Zn5S3Se2 [I-4m2] by DFT-PBEsol => Debye temperature derived from elastic moduli 317.4 K
Ti2Se2STe [P3m1, no. 156], at 8 GPa by r²SCAN+rVV10 => N(E_F) 0.602 states/eV per atom